Simulation summary

## Sr6BiFe(BO3)6 (R-3, rhombohedral)
r2SCAN+U results
elastic constant C11: 129 GPa
elastic constant C12: 45.4 GPa
elastic constant C13: 58.5 GPa
elastic constant C33: 187 GPa
elastic constant C44: 44.4 GPa
elastic constant C14: -2.8 GPa

## LiCrGeS3 (P2_1/m, monoclinic)
r2SCAN+rVV10 results
theoretical min. direct gap: 1.28 eV

## hexalithium uranate (R-3m, rhombohedral)
r2SCAN shifted to the HSE06 gap+SOC results
long-wavelength refractive index: 1.76
electronic dielectric constant: 3.09
index of refraction at 589 nm: 1.79
long-wavelength refractive-index anisotropy: 0.070
birefringence at 589 nm: 0.075
Abbe number (ν_d): 32

## HfCuAg (P4/nmm, tetragonal)
r²SCAN results
400–700 nm absorption cross section per volume of a sphere in water in the small-particle limit: 15 μm²/μm³
700–1350 nm absorption cross section per volume of a sphere in water in the small-particle limit: 5.2 μm²/μm³

## Ag2HgSI2 (Cmc2_1, orthorhombic)
r2SCAN+rVV10 results
bulk modulus B_0: 30 GPa

## CaLaInSn (Pmmm, orthorhombic)
r²SCAN results
theoretical E_g^SOC: 0.00 eV

## UCu5 (F-43m, cubic)
r²SCAN results
average Bader volume of U: 19.6 Å3
average Bader volume of Cu: 13.4 Å3

## Rh2AuIn (Fm-3m, cubic)
r²SCAN results
400–700 nm absorption cross section per volume of a sphere in water in the small-particle limit: 18 μm²/μm³
700–1350 nm absorption cross section per volume of a sphere in water in the small-particle limit: 5.3 μm²/μm³